PBEsol run on rhombohedral Tl₃AsS₃ [R3m], +2% equibiaxial strain in (112̄0), other strain components zero finished: lowest optical phonon at the zone centre (negative if imaginary) = 22.77 cm⁻¹
SevenNet-l3i5 (machine-learned potential) run on monoclinic TiMo₃N₄ [P2/m] finished: lowest optical phonon at the zone centre (negative if imaginary) = -108.0 cm⁻¹
rigid-ion Morse (force field) run on monoclinic SnSi₂O₆ [C2], under uniaxial strain of +3% in the [100] direction finished: lowest optical phonon at the zone centre (negative if imaginary) = 81.79 cm⁻¹
PBEsol run on K2BiNbO6 [Fm-3m], on the lattice of K2TaNbO6 finished: lowest optical phonon at the zone centre (negative if imaginary) = -30.06 cm⁻¹, birefringence (extraordinary less ordinary index) = 0.000